Calculated properties

According to PBE, monoclinic CdHgMg2Te4 (Cm, No. 8) (+2% biaxial strain in the (010) plane, other dimensions held) has an average nearest-neighbour interatomic distance of 2.867 Å, a shortest center-to-vertex distance in the Hg coordination polyhedron of 2.905 Å and a longest Hg bond length in the first coordination shell of 2.928 Å.
At the LDA level, a two-dimensional (2D) nanosheet of MoS2 shows a CBM depth below vacuum of 4.2 eV.
At the HSE06@PBE level, GeO2 (I-4m2) shows a calculated band gap of 5.2 eV. As measured, GeO2 (rutile, P42/mnm) has a band gap of 4.68 eV.
At the WC level, orthorhombic Mo2W (Fmmm, No. 69) shows a calculated band gap of 0.0 eV.
According to PBE, monoclinic NiPt3Si4 (Pm, No. 6) (+2% biaxial strain in the (100) plane) has an a-axis lattice constant of 5.411 Å, a unit-cell edge length b of 3.641 Å, a lattice parameter c of 6.067 Å, a calculated density of 10.51 g/cc, an average nearest-neighbour interatomic distance of 2.406 Å and a shortest center-to-vertex distance in the Ni coordination polyhedron of 2.390 Å.
According to r2SCAN, orthorhombic Ni6Pt3TaTi2 (Pmm2, No. 25) has a calculated band gap of 0.0 eV.
According to PBEsol+D3(BJ), Ge3Si3N8 (C2) (+1.6% biaxial strain in the (001) plane) (remark: doubtful) has a directionally averaged hole effective mass (harmonic mean) of 1.418 m0.
According to PBE, Cs4PtPdF12 (R-3m) has a formation enthalpy of -2.2 eV/atom.